rev-vdW-DF2 gives a substitutional Rh impurity at a lattice site 3.1 Å beneath the (100) surface of W a height of Rh above the clean surface's top atoms of -3.07 Å, a displacement of Rh from the lattice site of 0.01 Å, a distance from Rh to the nearest W of 2.74 Å, a Bader charge of Rh of -0.75 e and a largest displacement of a host atom of 0.06 Å.